ωB97X-D3(BJ) gives gaseous Ir(cyclo[C(CHCH3)CHCHCHCH])(chd) (chd: 1,3-cyclohexadiene) a total dipole moment of 0.80 D.
PBE0-D3(BJ)//ωB97X-D3(BJ) predicts that gaseous GeClI (name: chloroiodogermylene) (remark: not checked against measurements; probably a little low, as the bonds to iodine come out too short) has a vertical EA of 1.44 eV and a vertical detachment energy of the anion of 1.83 eV.